We ran HSE on the neutral O<sub>i</sub> defect in monoclinic Si<sub>8</sub>CGe<sub>7</sub> [Cm] (supercell of 32 atoms) and found that its mean density of states in a window of roughly ±0.4 eV centred on E<sub>F</sub> is 0.065 states/eV per atom.

We ran r²SCAN on the Zr<sub>Sc</sub> defect (site 1 of 2) in orthorhombic yttrium scandium antimonide YSc<sub>3</sub>Sb<sub>4</sub> [Cmmm] (1/12 substitution) and found that its mean density of states in a window of roughly ±0.4 eV centred on E<sub>F</sub> is 0.192 states/eV per atom.

When a (001)-oriented surface of orthorhombic titanium copper boride TiCuB [Cmcm] (7.5 Å thick film) is calculated with GGA-PBEsol, the γ<sub>surf</sub> is 3.08 J m-2.

We ran GGA-PBEsol on a neutral Ba vacancy in Ba2LaZrO6 [C2/m] (30-atom cell, from the pure elements) (remark: doubtful: a reported test of magnetic order or of stability may not show what is said of it) and found that its ΔE<sub>f</sub> is 6.97 eV.

When rhombohedral molybdenum gallium carbide Mo<sub>2</sub>GaC [R3m] is calculated with SevenNet-l3i5 (machine-learned potential), the B<sub>0</sub> is 170 GPa.

We ran HSE on Si substituting for Sn in NiAs-type PtSn [P63/mmc] (1 in 24) and found that its substitution energy is 0.36 eV.

We ran rVV10 on a two-dimensional (2D) nanosheet of 4H-CdBr<sub>2</sub> (4-layer) and found that its electron effective mass m* is 0.26 m₀.

We ran GGA-PBEsol on tetragonal Ni<sub>8</sub>Pd<sub>2</sub>AlGa<sub>5</sub> intermetallic [I4/mmm] and found that its volume per atom is 12.0 Å³ per atom.

When the neutral Mg<sub>i</sub> defect in rhombohedral magnesium molybdenum oxide Mg<sub>3</sub>MoO<sub>6</sub> [R-3] (supercell of 40 atoms) is calculated with GGA-PBEsol (remark: doubtful: differences from other cells or methods may come from unequal k-meshes, smearings or other settings), the largest single-site spin moment (m<sub>max</sub>) is 0.422 μB.

When a (11-20)-oriented surface of hexagonal Li<sub>6</sub>AsSb [P-6m2] (11.2 Å thick film) is calculated with BLYP, the CBM depth below vacuum is 2.65 eV.

When tetragonal zirconium nitride Zr<sub>4</sub>N<sub>3</sub> [I4/mmm] is calculated with PET-OMat-S (machine-learned potential), the ΔH<sub>f</sub> is -1.60 eV per atom.

We ran DFT-LDA on hexagonal hafnium sulfide Hf<sub>2</sub>S [P6<sub>3</sub>/mmc] and found that its mean density of states in a window of roughly ±0.4 eV centred on E<sub>F</sub> is 0.481 states/eV per atom.